DFT results

monoclinic Ge3SrTe4 (Pm, #6) was studied in rVV10 (remark: doubtful), where its electron effective mass m* equals 0.26 m_e.
Within SCAN+rVV10, hexagonal CoGaO3 (P63/mmc, #194) is found to have an electron effective mass m* of 1.88 m_e.
Within r2SCAN, monoclinic C12H28NiP2Se4 (P21/c, #14) (pressure: 6 GPa) (remark: doubtful) is found to have an electron effective mass m* of 2.12 m_e.
Ca3HfSnO7 (I4mm) was studied in mBJ, where its electron effective mass m* equals 0.58 m_e.
Within LMBJ, BaHfSb2O8 (C2/m) (+1.5% biaxial strain in the (001) plane, other dimensions held) (remark: doubtful) is found to have an electron effective mass m* of 0.68 m_e.
Within mBJ, rhombohedral I2SSr2 (R-3m, #166) is found to have an electron effective mass m* of 0.92 m_e.
Within rev-vdW-DF2, monoclinic ordered As2Te1.5S1.5 (Cm, #8) ((001) biaxial strain, ε = -1.2%) is found to have an electron effective mass m* of 0.20 m_e.
Within HSE06, orthorhombic PbS (lead monosulfide) (Cmcm, #63) is found to have an electron effective mass m* of 0.24 m_e. Experimentally, PbS (halite, Fm-3m) has an electron mass of 0.16 m_e (density-of-states).
Within r2SCAN, monoclinic C3Ge2 (C2/m, #12) (using the Si2C3 cell parameters) is found to have an electron effective mass m* of 0.53 m_e.
Within r2SCAN, tetragonal Ca2O4Zr (I4/mmm, #139) (remark: doubtful) is found to have an electron effective mass m* of 0.55 m_e.
Within vdW-DF-cx, triclinic Au2SeSiTe3Zn (P1, #1) is found to have an electron effective mass m* of 0.29 m_e.
Within vdW-DF-cx, cubic As4IrRh3Zr4 (P-43m, #215) is found to have an electron effective mass m* of 0.51 m_e.